compound  symmetry  theory  (ρλ)_ab [10⁻¹⁶ Ω m²]  ρλ product along [001] [10⁻¹⁶ Ω m²]  Hill-averaged Poisson ratio  polycrystalline longitudinal elastic wave velocity v_l [km s⁻¹]  speed of sound (shear waves, polycrystal) [km s⁻¹]  Debye temperature from elastic constants [K]
Lu3GeS2  P-3m1  DFT (PBEsol)  17.78  25.92  0.240  4.191  2.452  297.3